DFT results

Formula; Symmetry; Case; Method; Result
tetragonal cadmium tin diarsenide; I4̄2d, No. 122; using the CdGeAs₂ cell parameters; PBEsol; "avg. NN distance r_NN 2.535 Å; average Sn-site bond length (4 nearest neighbors) 2.536 Å"
RuCuZn4; P6/mmm; on the lattice of NiCuZn4; PBE; "avg. NN distance r_NN 2.484 Å; average Ru-site bond length (14 nearest neighbors) 2.720 Å"
anatase-type ZrO2; I41/amd; on the lattice of SnO2; PBEsol; "avg. NN distance r_NN 2.058 Å; average Zr-site bond length (6 nearest neighbors) 2.076 Å"
monoclinic MgGeZn₂O₄; Cm, No. 8; using the MgCdZn₂O₄ cell parameters; PBE; "avg. NN distance r_NN 2.001 Å; average Ge-site bond length (4 nearest neighbors) 2.215 Å"
trigonal HfWCN; P3m1, No. 156; using the HfNbCN cell parameters; PBEsol; "avg. NN distance r_NN 2.210 Å; average W-site bond length (6 nearest neighbors) 2.193 Å"
Pb3Si; P-4m2; on the lattice of Sn3Si; PBEsol; "avg. NN distance r_NN 2.663 Å; average Pb-site bond length (4 nearest neighbors) 2.754 Å"
rutile magnesium difluoride; -; (001) plane strained biaxially by -3.6%, remaining dimensions unchanged; PBEsol; "avg. NN distance r_NN 1.919 Å; d_min(Mg–first shell) 1.919 Å; maximum distance from Mg to its first-shell neighbors 1.972 Å"
tetragonal K₂TaNbO₆; P4mm, No. 99; +1.5% [100] uniaxial strain, lateral dimensions fixed; PBE; "avg. NN distance r_NN 2.127 Å; d_min(O–first shell) 1.876 Å; maximum distance from O to its first-shell neighbors 2.040 Å"
orthorhombic TiVSi₂; Immm, No. 71; +3% [001] uniaxial strain, lateral dimensions fixed; PBEsol; "avg. NN distance r_NN 2.558 Å; d_min(Ti–first shell) 2.582 Å; maximum distance from Ti to its first-shell neighbors 2.837 Å"
Al6N3P2As; P3m1; on the lattice of Ga6N3P2As; r²SCAN; "avg. NN distance r_NN 2.066 Å; avg. 1NN shell distance (Al site) 2.133 Å"
indium(II) sulfide; -; atomically thin sheet, biaxial strain ε_∥ = +0.8%; PBEsol; "avg. NN distance r_NN 2.521 Å; out-of-plane distance between the outermost atoms 5.121 Å; d_min(S–first shell) 2.521 Å; maximum distance from S to its first-shell neighbors 2.521 Å"
hexagonal molybdenum mononitride; P6₃/mmc, No. 194; +1.6% [112̄0] uniaxial strain, lateral dimensions fixed; PBEsol; "avg. NN distance r_NN 2.150 Å; d_min(Mo–first shell) 2.135 Å; maximum distance from Mo to its first-shell neighbors 2.204 Å"
TiO2; Pa-3; on the lattice of SnO2; PBE; "avg. NN distance r_NN 2.111 Å; average Ti-site bond length (6 nearest neighbors) 2.111 Å"
W₂Se₃Te; -; atomically thin sheet; PBE; "avg. NN distance r_NN 2.580 Å; out-of-plane distance between the outermost atoms 3.572 Å; lattice parameter a 3.380 Å; length of lattice vector b 5.841 Å; average W-site bond length (6 nearest neighbors) 2.599 Å"
TaS2; -; sheet, +1% biaxial strain in its plane; PBEsol; "avg. NN distance r_NN 2.470 Å; out-of-plane distance between the outermost atoms 3.099 Å; d_min(S–first shell) 2.470 Å; maximum distance from S to its first-shell neighbors 2.470 Å"
rhombohedral Sc₄AlN₅; R3̄m, No. 166; +2.4% [0001] uniaxial strain, lateral dimensions fixed; PBEsol; "avg. NN distance r_NN 2.206 Å; d_min(N–first shell) 2.134 Å; maximum distance from N to its first-shell neighbors 2.238 Å"
hexagonal CaCuP; P6₃/mmc, No. 194; +3% [0001] uniaxial strain, lateral dimensions fixed; r²SCAN; "avg. NN distance r_NN 2.571 Å; d_min(Ca–first shell) 3.081 Å; maximum distance from Ca to its first-shell neighbors 3.081 Å"
Sr₂CuO₂I₂; -; atomically thin sheet, biaxial strain ε_∥ = +0.5%; PBE; "avg. NN distance r_NN 2.593 Å; out-of-plane distance between the outermost atoms 6.857 Å; d_min(I–first shell) 3.379 Å; maximum distance from I to its first-shell neighbors 3.429 Å"
TaO2F; P4/mmm; +1.5% uniaxial strain along [110], other dimensions held; PBEsol; "avg. NN distance r_NN 1.967 Å; d_min(O–first shell) 1.946 Å; maximum distance from O to its first-shell neighbors 1.946 Å"
trigonal KZnLaH₆; P3m1, No. 156; under +1.5% shear between [0001] and [11̄00]; PBEsol; "avg. NN distance r_NN 1.960 Å; d_min(H–first shell) 1.784 Å; maximum distance from H to its first-shell neighbors 1.845 Å"
GaP; F-43m; on the lattice of GaAs; PBE; "avg. NN distance r_NN 2.489 Å; average P-site bond length (4 nearest neighbors) 2.489 Å"
rock-salt NaF; Fm-3m; +3% shear strain between [001] and [110]; PBE; "avg. NN distance r_NN 2.358 Å; d_min(Na–first shell) 2.358 Å; maximum distance from Na to its first-shell neighbors 2.358 Å"
hexagonal NbCo₆Ge₃Si₃; P6mm, No. 183; under +3% shear between [0001] and [11̄00]; PBEsol; "avg. NN distance r_NN 2.341 Å; d_min(Nb–first shell) 2.522 Å; maximum distance from Nb to its first-shell neighbors 3.170 Å"
FeB-type titanium monoboride; -; (001) plane strained biaxially by +2%, remaining dimensions unchanged; PBEsol; "avg. NN distance r_NN 2.094 Å; d_min(Ti–first shell) 2.355 Å; maximum distance from Ti to its first-shell neighbors 2.534 Å"